Calculated properties

| compound | space group | system | theory | result |
|---|---|---|---|---|
| Ruddlesden-Popper barium orthostannate | - | - | r2SCAN meta-GGA | εs 17.3 |
| Bi2FeTb6 | P-62m | - | r²SCAN+rVV10 | compression modulus 59 GPa |
| PbSnB2O6 | R-3 | - | r2SCAN meta-GGA | cell volume per atom 12.1 Å^3/atom |
| Sc3SbTe2 | Immm | - | r2SCAN meta-GGA | formation enthalpy -1.25 eV per atom |
| CrV3C | C2/m | (10-1) face, no spin | r2SCAN meta-GGA | surface energy σ 2.78 J m⁻² |
| PdMg2Sr | Cmcm | V_{Sr}^0 defect, Sr-rich | r2SCAN meta-GGA | ΔEf 2.20 eV |
| Cs3P2 | C2/c | (11-1) surface | the study of adsorption in HSE06 (starting from r²SCAN+rVV10's structures) | energy of adsorption of CO from the Heyd–Scuseria–Ernzerhof (HSE06) functional -0.90 eV |
| AgCu3In4Te8 | P1 | - | HSE06 hybrid DFT | calculated Eg (with SOC) 0.75 eV |